First-principles data

At the DFT-r2SCAN level, anatase TiO2 (I41/amd) with Hf at 1.56% of the Ti positions and a dopant density of 4.6 × 10²⁰ /cm³ (periodic dopants in the neutral charge state, lattice vectors of the r2SCAN-relaxed undoped host, spin-orbit effects omitted) (remark: the same calculation in HSE06 missed its lab check) shows a computed dopant-induced band-gap change ΔE_g between host-derived band edges of 0.017 eV.